We ran r²SCAN on r²SCAN+rVV10 geometries on intact adsorbed tBuCOOH on hydroxylated α-Al2O3(0001), with 15.3 bridging OH per nm² (coverage 0.73 per nm²) and found that its ΔVL on adsorption with respect to the adsorbate-free substrate is 0.10 eV.
When intact adsorbed CF4 on bare β-Si3N4 (0001) surface (θ = 0.67 nm⁻²) is calculated with r²SCAN on r²SCAN+rVV10 geometries (remark: the surface is metastable, as it has a lower form; at best metastable, as a reacted form is lower), the ΔVL on adsorption with respect to the adsorbate-free substrate is -0.53 eV.
We ran r²SCAN on r²SCAN+rVV10 geometries on the adsorbed product of the step O-H* + O-WCl5* → (O)2WCl4* + HCl (earlier: WCl6 binds at O-H and loses Cl as HCl) on amorphous SiO2 with 4.1 OH per nm² (coverage 0.69 per nm²) (remark: one small patch, and a learned potential made the glass; the surface is metastable, as it has a lower form; the product may have lower forms) and found that its ΔVL on adsorption with respect to the adsorbate-free substrate is 0.33 eV.
We ran r²SCAN on r²SCAN+rVV10 geometries on intact adsorbed MoO2Cl2 on bare Si(100) slab with p(2×2) dimer buckling (θ = 0.85 nm⁻²) (remark: at best metastable, as a reacted form is lower) and found that its ΔVL on adsorption with respect to the adsorbate-free substrate is -0.02 eV.
When the adsorbed product of the step N-H* + TiCl4 → N-TiCl3* + HCl on NH2/H-terminated AlN(10-10) (one NH2 on each top-layer Al, one H on each top-layer N) (θ = 1.08 nm⁻²) is calculated with r²SCAN on r²SCAN+rVV10 geometries (remark: the product may have lower forms), the ΔVL on adsorption with respect to the adsorbate-free substrate is 2.31 eV.
When intact adsorbed NH on Si0.5Ge0.5(100)-(2×1), with one H on each dimer atom (coverage 0.82 per nm²) is calculated with r²SCAN on r²SCAN+rVV10 geometries (remark: one random arrangement of the alloy; at best metastable, as a reacted form is lower; a bond of the surface opens), the ΔVL on adsorption with respect to the adsorbate-free substrate is 0.25 eV.